crystal  symmetry  case  measured  method  lattice thermal conductivity along the c axis at 300 K (BTE, r2SCAN) [W/(m·K)]
ordered TlAgHg0.5Zn1.5As2Se6  C2, monoclinic  temperature: 300  -  r²SCAN  0.29
Be2AuAlO4  P-3m1, trigonal  temperature: 300  -  r²SCAN  19.25
BiScTeO6  P2_12_12_1, orthorhombic  temperature: 300  -  r²SCAN  2.29
K5SnP3  P2_1/c, monoclinic  temperature: 300  -  r2SCAN+rVV10  0.73
Au3AsS3  R3c, rhombohedral  temperature: 300  -  r2SCAN+rVV10  1.01
Zn2AuInTe4  I-42m, tetragonal  temperature: 300  -  r²SCAN  0.82
Fr2GeO3  Cmce, orthorhombic  temperature: 300  -  r²SCAN  0.43
Ru2ZrSi  Fm-3m, cubic  temperature: 300  -  r²SCAN  16.25
Al2O3  Cmc2_1, orthorhombic  temperature: 300  Al2O3 (α, corundum, R-3c): thermal conductivity 33 W/(m K) (single crystal, along c, undoped)  r²SCAN  36.61
ZnSb2  P4_12_12, tetragonal  temperature: 300  -  r²SCAN  5.20
Al6WO12  R-3, rhombohedral  temperature: 300  -  r²SCAN  14.40
TaO(PO4)  P4/n  temperature: 300  -  r2SCAN+rVV10  10.31